RbCdYBr5Cl [No. 1] was studied in PET-MAD-S 1.6 (machine-learned potential), where its mean atomic volume equals 37.2 A^3/atom.